DFT results

Task: estimate the SevenNet-l3i5 (machine-learned potential) result for GaSiSb (P-3m1) (in the unit cell of GaGeSb).
Answer: frequency of the lowest Γ-point optical mode (negative values denote imaginary frequencies) 43.37 cm-1

Q: What does SevenNet-0+D3(BJ) (machine-learned potential) give for MgGeP2O8 (C2/m)?
A: The frequency of the lowest Γ-point optical mode (negative values denote imaginary frequencies) is 144.3 cm-1.

Q: What does DFT-PBEsol give for ordered Cd0.25Hg0.75Se (R3m) (under an applied pressure of 0.5 GPa)?
A: The frequency of the lowest Γ-point optical mode (negative values denote imaginary frequencies) is 18.89 cm-1.

Q: What does DFT-r2SCAN give for BeCuAs (R-3m)?
A: The frequency of the lowest Γ-point optical mode (negative values denote imaginary frequencies) is 48.52 cm-1, the directionally averaged lattice thermal conductivity κ_L at 300 K is 1.578 W/(m K), the in-plane (⊥ c) lattice thermal conductivity at 300 K is 1.675 W/(m K), the c-axis κ_lat at 300 K is 1.385 W/(m K) and the mean κ_lat of the monoisotopic crystal at T = 300 K is 1.579 W/(m K).

Q: What does PET-OMat-S+D3(BJ) (machine-learned potential) give for ordered In0.6Al0.4As0.6P0.4 (R3m)?
A: The frequency of the lowest Γ-point optical mode (negative values denote imaginary frequencies) is 32.19 cm-1, the directionally averaged lattice thermal conductivity κ_L at 300 K is 11.62 W/(m K), the in-plane (⊥ c) lattice thermal conductivity at 300 K is 13.99 W/(m K), the c-axis κ_lat at 300 K is 6.867 W/(m K) and the mean κ_lat of the monoisotopic crystal at T = 300 K is 11.63 W/(m K).

Q: What does Stillinger-Weber (force field) give for Zn4SSe2Te (P3m1)?
A: The frequency of the lowest Γ-point optical mode (negative values denote imaginary frequencies) is 51.88 cm-1.

Task: estimate the Tersoff (force field) result for SC16 gallium arsenide (Pa-3) (under uniaxial strain of +2% in the [001] direction).
Answer: frequency of the lowest Γ-point optical mode (negative values denote imaginary frequencies) 72.49 cm-1

Task: estimate the DFT-PBEsol result for orthorhombic barium disilicide (under uniaxial strain of +1% in the [001] direction).
Answer: frequency of the lowest Γ-point optical mode (negative values denote imaginary frequencies) 54.34 cm-1